1. In2PSb (space group P3m1), (11-20) surface, 4.4 Å film: r2SCAN mean distance to the nearest neighbour 2.567 Å, distance between the film's outermost nuclei 3.172 Å, shortest distance between two atoms 2.490 Å
2. antifluorite K2PtCl6 (110) (space group No. 225), t_film = 3.4 Å: PBEsol mean distance to the nearest neighbour 2.498 Å, distance between the film's outermost nuclei 3.287 Å, shortest distance between two atoms 2.322 Å
3. Zr2Ti2VN5 (010) (space group No. 71), t_film = 4.4 Å: PBE (remark: not the ground state) mean distance to the nearest neighbour 2.109 Å, distance between the film's outermost nuclei 2.975 Å, shortest distance between two atoms 2.051 Å
4. Ga3Se2S (space group No. 8), atomically thin sheet, 2-layer stack: PBE+D3(BJ) mean distance to the nearest neighbour 2.427 Å, height between the outermost atoms 12.79 Å, mean spacing of the layers 7.896 Å